Formula	Space group	Functional	Remark	Volume per atom [Å³ per atom]
Y5Au4Al	P4/mmm	DFT-PBEsol	-	22.5
FeNi4Al	C2/m	MACE-MPA-0 (machine-learned potential)	-	11.5
monoclinic Bi₃AsSe₂	C2/c, no. 15	DFT (r2SCAN)	-	27.8
orthorhombic Pd₁₁V	Cmmm, no. 65	MACE-MPA-0 (machine-learned potential)	-	15.2
monoclinic Pd₃Co₄Fe	Pm, no. 6	EAM (force field)	-	12.8
triclinic ordered Cd₀.₈Mg₀.₂Se₀.₁S₀.₁Te₀.₈	P1, no. 1	PET-OMat-S+D3(BJ) (machine-learned potential)	-	32.5
Y4ZnAl	P4/mmm	PET-OMat-S (machine-learned potential)	-	26.7
triclinic GaZnAuTi	P1̄, no. 2	PET-OMAD-S (machine-learned potential)	-	15.4
monoclinic Cu₇Rh₃	C2/m, no. 12	r2SCAN+D3(BJ)-ATM	-	12.2
monoclinic Mo₈WNb₂	C2/m, no. 12	r2SCAN+rVV10	-	15.9
trigonal Sr₃SeTe₂	P3̄m1, no. 164	hybrid DFT (HSE06)	-	35.2
orthorhombic PtV₂	Fmmm, no. 69	DFT (r2SCAN)	-	14.0
tetragonal Ga₂Pd₉Ta	I4/mmm, no. 139	DFT (r2SCAN)	-	14.8
tetragonal Bi₂CuU	P4/nmm, no. 129	DFT (LDA)	not the ground state	22.7
rhombohedral In₇Au₂Ba₃	R3̄m, no. 166	DFT (r2SCAN)	-	28.3
Ta3WMo2	P4/mmm	EAM (force field)	-	16.7
orthorhombic ordered Cd₀.₂Hg₀.₈S₀.₂Te₀.₈	Imm2, no. 44	PET-OMat-S+D3(BJ) (machine-learned potential)	-	32.9
YAgSeTe	C2/m	DFT-PBEsol	-	26.1
monoclinic AlLaGeO₅	C2/c, no. 15	OFR2	-	11.9
tetragonal Ag₂NaCl₃	I4/mmm, no. 139	DFT-PBEsol	-	20.6
monoclinic NiY₃Te	P2₁/m, no. 11	HSE12s	-	26.2
rhombohedral Au₃Rb₂CsAs₂	R3̄m, no. 166	OFR2	-	29.9
cubic In₂Ir	Fm3̄m, no. 225	r2SCAN+D3(BJ)-ATM+SOC	-	21.2
monoclinic HgCd₂Ag₃P₃S₁₂	C2, no. 5	hybrid DFT (HSE06)	-	24.8
tetragonal ZnPd₂Ni₄Mo	P4̄m2, no. 115	PET-OMat-S (machine-learned potential)	-	12.8
CdZnS2	Pmn21	DFT (r2SCAN)	-	22.3
AuCuAg2	P4/mmm	MACE-MPA-0 (machine-learned potential)	-	16.6
monoclinic ordered Zn₀.₂Cd₀.₂Hg₀.₆S₀.₄Te₀.₆	Pm, no. 6	PET-OMat-S+D3(BJ) (machine-learned potential)	-	29.7
tetragonal GaZn₂Ti₃	P4/mmm, no. 123	PET-MAD-S 1.6 (machine-learned potential)	-	15.3
tetragonal praseodymium arsenate	I4₁/a, no. 88	PET-OMat-S (machine-learned potential)	-	13.3
tetragonal CoVSrP₂	I4̄m2, no. 119	DFT-PBEsol	-	17.0
tetragonal NiPt₄Fe₄	I4/mmm, no. 139	EAM (force field)	-	12.5